Simulation summary

Compound & Space group & System & Theory & Remark & Result & expt. \\
\hline
orthorhombic Ta$_2$Nb$_3$C$_2$N$_3$ & Amm2, #38 & (001) biaxial strain, ε = +1% & LAK & - & density of states N(E) averaged over approximately E$_F$ ± 0.2 eV 0.496 states/eV per atom & - \\
orthorhombic TiSiO$_4$ (titanium orthosilicate) & Cmmm, #65 & - & mBJ & - & electron band mass 1.12 m₀ & - \\
TaNb3C4 & P-6m2 & - & LDA & - & ΔE$_f$ -0.5 eV per atom & - \\
monoclinic ordered In$_{0.25}$Ga$_{0.5}$Al$_{0.25}$P & Pm, #6 & - & rSCAN & - & directionally averaged hole effective mass (harmonic mean) 0.305 m₀ & - \\
monoclinic Cd$_3$Zn$_3$STe$_5$ & Cm, #8 & -1.5% biaxial strain parallel to (001), zero out-of-plane strain & GGA-PBEsol & doubtful & strain energy per atom 5.183 meV per atom & - \\
SrPd2AsSb & I4mm & - & r²SCAN & - & ΔE$_f$ -0.8 eV per atom & - \\
wurtzite indium(III) arsenide & - & - & GFN1-xTB (tight binding) & - & bulk modulus K 53 GPa & InAs (F-43m): bulk modulus 58 GPa (300 K) \\
trigonal AgInAsCl & P3m1, #156 & (0001) biaxial strain, ε = -1% & LDA & - & strain energy per atom 1.491 meV per atom; average in-plane stress (tensile positive) -0.904 GPa & - \\